Calculated properties

Q: What does PBE+D3(BJ) give for B4N3Sb [Imm2]?
A: The E_f is 0.12 eV atom⁻¹.